## CdBr$_{2}$, nanosheet, two monolayers in the same orientation, bromine above bromine
r²SCAN+D3(BJ) results
electron affinity: 3.81 eV

## Ga$_{2}$Mg$_{2}$S$_{5}$, nanosheet, bilayer, 0° twist, S atop Ga
HSE06+D3 results
electron affinity: 3.61 eV

## GaSe, sheet, two layers, turned 180°, Se over Se
HSE06+D3 results
electron affinity: 3.61 eV

## ZnPbSeTe, nanosheet, 2L, θ = 180°, Se atop Zn
DFT-LDA results
remark: doubtful
electron affinity: 4.79 eV

## MgSnSi2O6, sheet, two layers, parallel, Sn over Si
r²SCAN+D3(BJ) results
remark: doubtful
electron affinity: 0.71 eV

## Sb$_{2}$S$_{2}$Te, nanosheet, bilayer, 0° twist, S atop Te
r²SCAN+rVV10 results
electron affinity: 4.89 eV

## SrH$_{2}$S$_{2}$, nanosheet, 2L, θ = 180°, H atop S
r²SCAN+D3(BJ) results
electron affinity: 1.26 eV

## GaInSe$_{2}$, nanosheet, bilayer, 0° twist, Se atop Ga
HSE06+D3(BJ) results
remark: doubtful
electron affinity: 3.96 eV